First-principles data

[MACE-MPA-0 (machine-learned potential)] Fe3Co2Ni (P2/m, monoclinic): incompressibility = 191 GPa
[LDA] YGaN2 (P4/mmm, tetragonal), external pressure of 3 GPa: incompressibility = 192 GPa
[PET-OMat-S (machine-learned potential)] RbGe2AsBr2 (P-6m2, hexagonal): incompressibility = 30 GPa
[PBE] fcc Pd: incompressibility = 169 GPa [experimental value: bulk modulus = 193 GPa (fcc, 298 K, from elastic constants)]
[PBEsol] CdFe2O4 (I41/amd, tetragonal): incompressibility = 153 GPa
[rVV10] WZrS2Te2 (P-6m2, hexagonal): incompressibility = 43 GPa
[MACE-MPA-0 (machine-learned potential)] ScGa3O6 (R3, rhombohedral): incompressibility = 181 GPa
[PBE] Sn3As4 (P-43m): incompressibility = 35 GPa